1. cubic Al3Sc intermetallic [No. 221], freestanding 0.72 nm (110) film, 5 atomic layers, symmetric Al termination: PBEsol on rescaled r2SCAN geometries (remark: this method missed its lab check on elements' work functions) work function Φ 4.14 eV